Computed values

Task: estimate the DFT (r2SCAN) result for Sr15SnW8O40 in P1.
Answer: density 6.58 g/cm³, energy above competing phases 30 meV/atom and cohesive energy 6.13 eV/atom